First-principles data

We ran PBEsol Born-Oppenheimer dynamics with relativistic knock-on kinematics on Cd displaced from its lattice site in GaP at −1% strain and found that its electron threshold energy for knock-on displacement is 283 keV.
When Cd displaced from its lattice site in AlAs at +0.5% strain is calculated with PBEsol Born-Oppenheimer dynamics with relativistic knock-on kinematics, the electron threshold energy for knock-on displacement is 244 keV.
We ran PBEsol Born-Oppenheimer dynamics with relativistic knock-on kinematics on Sn knocked out of GaAs at −1.1% strain and found that its electron threshold energy for knock-on displacement is 413 keV.
When the In recoil in AlAs is calculated with PBEsol Born-Oppenheimer dynamics with relativistic knock-on kinematics, the electron threshold energy for knock-on displacement is 349 keV.
When Zn displaced from its lattice site in GaN at +0.5% strain is calculated with VASP (LDA), the electron threshold energy for knock-on displacement is 344 keV, the Frenkel pair formation energy is 8.19 eV, the Ea (return) is 0.652 eV and the pair relaxation volume ΔV_rel is 12.3 Å³.
When Tl displaced from its lattice site in InSb at +1% strain is calculated with VASP (LDA), the electron threshold energy for knock-on displacement is 399 keV, the Frenkel pair formation energy is 2.40 eV, the Ea (return) is 0.560 eV and the pair relaxation volume ΔV_rel is -18.6 Å³.
When Ge knocked out of GaN at −2% strain is calculated with VASP (LDA), the electron threshold energy for knock-on displacement is 588 keV, the Frenkel pair formation energy is 12.6 eV, the Ea (return) is 1.11 eV and the pair relaxation volume ΔV_rel is 16.8 Å³.
We ran PBEsol Born-Oppenheimer dynamics with relativistic knock-on kinematics on Tl displaced from its lattice site in GaAs at −0.95% strain and found that its electron threshold energy for knock-on displacement is 527 keV.
We ran VASP (LDA) on Cd displaced from its lattice site in GaN at +2% strain and found that its electron threshold energy for knock-on displacement is 632 keV, its Frenkel pair formation energy is 9.61 eV, its Ea (return) is 0.0154 eV and its pair relaxation volume ΔV_rel is 15.3 Å³.